{"compound": "a bilayer of GaSe-type Ga2SSe (Se-Ga-Ga-S from the bottom) on SnS2 sliding from AbC AccA to AbC BaaB stacking", "system": "sites lettered from the bottom, anions in capitals, strained to a common lattice", "method": "rev-vdW-DF2", "remark": "not checked against measurements", "lattice parameter a [Å]": 3.685, "change in the electrostatic potential step (top vacuum minus bottom vacuum) [mV]": -87.5, "switchable P_2D (half the absolute change in vertical dipole per area) [pC/m]": 0.387}